When τ-boride Zr2Co21B6 is calculated with r²SCAN, the spectral reflectance R(λ) at 450 nm is 52 %, the spectral reflectance R(λ) at 550 nm is 58 %, the spectral reflectance R(λ) at 633 nm is 58 % and the spectral reflectance R(λ) at 650 nm is 57 %.

When Sr2Ag6Sn [P-3m1, #164] is calculated with r²SCAN, the spectral reflectance R(λ) at 450 nm is 66 %, the spectral reflectance R(λ) at 550 nm is 70 %, the spectral reflectance R(λ) at 633 nm is 70 % and the spectral reflectance R(λ) at 650 nm is 69 %.

When Y3Sb2Se [P-3m1, #164] is calculated with r2SCAN+rVV10, the spectral reflectance R(λ) at 450 nm is 37 %, the spectral reflectance R(λ) at 550 nm is 36 %, the spectral reflectance R(λ) at 633 nm is 33 % and the spectral reflectance R(λ) at 650 nm is 32 %.

We ran r²SCAN on ScVB3 [Cmcm, #63] and found that its spectral reflectance R(λ) at 450 nm is 50 %, its spectral reflectance R(λ) at 550 nm is 47 %, its spectral reflectance R(λ) at 633 nm is 49 % and its spectral reflectance R(λ) at 650 nm is 48 %.

We ran r²SCAN on Ca2CuAg3 [Fmmm] and found that its spectral reflectance R(λ) at 450 nm is 62 %, its spectral reflectance R(λ) at 550 nm is 71 %, its spectral reflectance R(λ) at 633 nm is 70 % and its spectral reflectance R(λ) at 650 nm is 68 %.

We ran r²SCAN on Sc8PTe3S3 [R-3m, #166] and found that its spectral reflectance R(λ) at 450 nm is 31 %, its spectral reflectance R(λ) at 550 nm is 37 %, its spectral reflectance R(λ) at 633 nm is 41 % and its spectral reflectance R(λ) at 650 nm is 41 %.

We ran r²SCAN on Mo2SiP [Imm2, #44] and found that its spectral reflectance R(λ) at 450 nm is 53 %, its spectral reflectance R(λ) at 550 nm is 47 %, its spectral reflectance R(λ) at 633 nm is 46 % and its spectral reflectance R(λ) at 650 nm is 47 %.

We ran r²SCAN on Sr2Pt4Zn3Ga [P-4m2] and found that its spectral reflectance R(λ) at 450 nm is 52 %, its spectral reflectance R(λ) at 550 nm is 64 %, its spectral reflectance R(λ) at 633 nm is 64 % and its spectral reflectance R(λ) at 650 nm is 64 %.